Computed values

When W72Si18C10 with an amorphous structure (prepared by the melt-quenching technique) is calculated with PBEsol (remark: a learned potential made the glass), the shortest distance from C to the nearest C is 2.67 Å, the shortest distance from C to the nearest Si is 2.03 Å, the shortest distance from C to the nearest W is 2.00 Å, the shortest distance from Si to the nearest Si is 2.37 Å, the shortest distance from Si to the nearest W is 2.36 Å and the shortest distance from W to the nearest W is 2.47 Å.

We ran rev-vdW-DF2//r2SCAN+rVV10 on the reaction Ge-O-H* + SiMe3(NMe2) → Ge-O-SiMe3* + HNMe2 (next cycle's ligand exchange; following O-H* + GeCl4 → O-GeCl3* + HCl and then O-GeCl3* + H2O → O-GeCl2(OH)* + HCl and then O-GeCl2(OH)* + H2O → O-GeCl(OH)2* + HCl and then O-GeCl(OH)2* + H2O → O-Ge(OH)3* + HCl; the grafted Ge is bonded to one O of the surface) on (101) surface of α-cristobalite SiO2 with 4.9 Q³ silanols per nm² (slab area 1.63 nm² per cell) (remark: not checked against measurements) and found that its adsorption energy before reaction (negative if bound) is -0.95 eV, its reaction energy (from the separated reactants to the separated products) is -0.94 eV, its reaction energy (from the separated reactants to the adsorbed products, before desorption) is -1.26 eV and its desorption energy of the gaseous product is 0.32 eV.

When the TS geometry for migration of atomic oxygen into the CoAl(110) surface terminated by both Al and Co (4.4 oxygen atoms per square nanometre adsorbed (3 per cell), the most weakly bound one between its most stable site up to 2.15 Å deep and its most stable site 2.15 to 4.3 Å deep, the others staying on the surface) is calculated with rev-vdW-DF2, the height of O above the clean surface's top atoms is -1.99 Å, the distance from O to the nearest Co is 1.84 Å, the distance from O to the nearest Al is 1.96 Å, the distance from O to the nearest other O of the layer is 3.45 Å and the Bader charge of O is -1.59 e.

When the decomposition of *HCOOH to *HCO and *OH on N(CH3)2-modified Mo(110) (N(CH3)2 coverage 4.5 nm⁻²) (cell cross-section 1.12 nm^2) is calculated with harmonic transition-state theory on r2SCAN+rVV10//rev-vdW-DF2 (remark: the same calculation in rev-vdW-DF2 missed its lab check on clean surfaces' barriers; the layer rearranges into a higher form than its reference, and a lower one may exist), the log10 of the forward rate constant in s⁻¹ (200 °C) is 8.2, the log10 of the forward rate constant in s⁻¹ (300 °C) is 9.0, the log10 of the forward rate constant in s⁻¹ (400 °C) is 9.5 and the log10 of the backward rate constant in s⁻¹ (300 °C, per site at unit coverages) is -5.9.

When Ni diffusing by the vacancy mechanism in cubic Ag (Fm-3m) (on the Ag sublattice, in a pair with one Ag vacancy) is calculated with PBEsol on r2SCAN geometries (remark: not checked against measurements), the migration barrier (in all three dimensions) is 1.03 eV, the top of the highest hop in which the guest moves (above the lowest guest-vacancy pair) is 1.03 eV and the solute-vacancy binding energy (positive if they attract) is 0.03 eV.

We ran ωB97M-V//r2SCAN+rVV10 on HNMe2 adsorbed on fluorinated bixbyite Y2O3(111), with 9.3 F per nm² (0.52 intact molecules per nm²) (remark: not checked against measurements; one of several forms of this termination) and found that its adsorption energy (negative if bound) is -1.16 eV.

We ran optB88-vdW on rev-vdW-DF2 geometries on an ordered monolayer of the carboxylic acid C13H23F3O2 (R-COOH → RCOO* + ½ H2, R = 12,12,12-trifluorododecyl) on bare Ni(111) (4.81 molecules per nm², 1 per cell) (remark: not checked against measurements; noisy by about 0.05 eV) and found that its work function of the uncoated surface is 5.39 eV.

We ran HSE06 on r2SCAN geometries on an In atom (neighbours O at 2.07, 2.07, 2.11, 2.16 and 2.23 Å; nearest metal In at 3.21 Å; 4.39 Å from the defect) at an O vacancy with one H 2.4 Å away (charge 0; as H on metal; the missing O was bonded to 3 In and 1 Ga; the metals nearest to the vacant site are Ga at 1.6 Å, In at 2.3 Å, In at 2.5 Å, In at 3.6 Å and Ga at 3.8 Å) in amorphous In-Ga-Zn-O (In:Ga:Zn = 3:1:1) (remark: a learned potential made the glass; it may ionize in a larger cell; this form is never the stable one in HSE06) and found that its net s spin on the atom (in its PAW sphere) is 0.005 electrons, its net p spin on the atom (in its PAW sphere) is 0.001 electrons and its net d spin on the atom (in its PAW sphere) is 0.001 electrons.

We ran r2SCAN+rVV10 on an N atom (in C4H13N2OSn; bonded to 2 C and Sn) of the adsorbed product of the step O-Sn(NMe2)3* + H2O → O-Sn(NMe2)2(OH)* + HNMe2 (earlier: Sn(NMe2)4 binds at O-H and loses NMe2 as HNMe2) on (0001) face of wurtzite-structure ZnO after hydroxylation, carrying 5.6 OH bridges per nm² (0.92 nm⁻² coverage) (remark: the slab has an unscreened polarization field; the product may have lower forms) and found that its shortest bond length N-C is 1.45 Å, its longest bond length N-C is 1.46 Å, its bond length N-Sn is 2.03 Å and its height above the adsorbate-free surface's top heavy atom is 3.3 Å.

When N out-diffusion at Al-terminated NiAl(100) (least strongly bound atom of the N adlayer (10.6 nm⁻², 7 per cell), from its lowest-energy site within 2.15 Å below the surface to its lowest-energy adsorption site, other adatoms remaining on the surface) is calculated with rev-vdW-DF2 (remark: not checked against measurements; metastable, as a structure with another adatom moved lies lower; not the effective barrier, as the route passes a lower minimum that would trap the atom), the energy of the saddle point relative to the starting site (without zero-point energy) is 3.33 eV.

When a defect pair of a Mn dopant on a Ga site and a Be interstitial defect (Mn_Ga–Be_i) in hexagonal GaN (charge-state-specific ground-state geometry) is calculated with HSE06 (remark: not checked against measurements), the relaxation volume (charge +2, Fermi level at the valence band top) is 8.6 Å³, the relaxation volume (charge +2, Fermi level at the conduction band bottom) is 20.8 Å³, the slope of the formation energy with tensile biaxial strain in the (001) plane (charge +2, Fermi level at the valence band top) is -218 meV/%, the slope of the formation energy with tensile strain under uniaxial stress along [100] (charge +2, Fermi level at the valence band top, minimum over orientations) is -76 meV/% and the slope of the formation energy with tensile strain under uniaxial stress along [100] (charge +2, Fermi level at the valence band top, maximum over orientations) is -73 meV/%.

We ran PBE0-D3(BJ)/SMD//B3LYP-D4 on the SiF3-N(SiH3)2 + H3PO4 reaction in water (Si–N bond breaking, silicon nitride cluster model) (plus 2 explicit H2O, etchant conc. 1 M, proceeding associatively) (remark: this method missed its lab check; in ωB97M-V/SMD it lies below a neighboring minimum, so is no barrier from that side) and found that its Gibbs energy of the second transition state relative to the separated reactants (H transfer, 25 °C) is 18.5 kJ/mol.

When the ligand transfer F* + BCl3 → Cl* + BFCl2, which hands Cl to a top Al atom (originally bonded to 2 O and 2 F) on fluorinated α-Al2O3(0001), with 10.2 F per nm² (1.37 nm² cell) is calculated with RPBE//r2SCAN+rVV10 (remark: r2SCAN+rVV10 missed its lab check on barriers; a lower path may exist; the starting site has a lower form), the activation barrier (from the adsorbed state) is 0.05 eV, the transition-state energy (relative to the separated reactants) is 0.53 eV and the reverse barrier (from the adsorbed products) is 0.33 eV.

When an extra Co atom in amorphous silicon oxycarbide with 9% C and no H (charge 0, mean over cells) is calculated with r2SCAN (remark: not checked against measurements; the glass is a bond-switching model; an electronic state is unsure), the barrier to migrate 10 Å from its lowest site is 2.13 eV.

When decohesion between adjacent (0001) planes in hexagonal SiC (P63mc) (6H polytype, cleaved between atomic layers 1.89 Å apart, giving one Si-terminated and one C-terminated surface) is calculated with r2SCAN, the rigid separation energy (at a rigid opening of 0.15 Å) is 0.294 J/m², the rigid separation energy (at a rigid opening of 0.3 Å) is 0.961 J/m², the rigid separation energy (at a rigid opening of 0.45 Å) is 1.783 J/m², the rigid separation energy (at a rigid opening of 0.52 Å) is 2.184 J/m², the rigid separation energy (at a rigid opening of 0.6 Å) is 2.642 J/m² and the rigid separation energy (at a rigid opening of 0.8 Å) is 3.744 J/m².

When the reaction Mg* + 2 Cl* + Htfac(g) → Mg vacancy + MgCl(tfac)(g) + HCl(g) (tfac = trifluoroacetylacetonate) at a top Mg atom (originally bonded to 5 Cl) on MgCl2(10-14) surface (1.56 nm^2 surface supercell) is calculated with rev-vdW-DF2//r2SCAN+rVV10 (remark: r2SCAN+rVV10 missed its lab check on which materials etch), the overall reaction energy per atom removed is 2.47 eV.